Formula & Space group & System & Theory & Surface energy [J/m2] \\
\hline
MgCdIn2I6 & P21/m & (011) surface & r²SCAN+rVV10 & 0.3 \\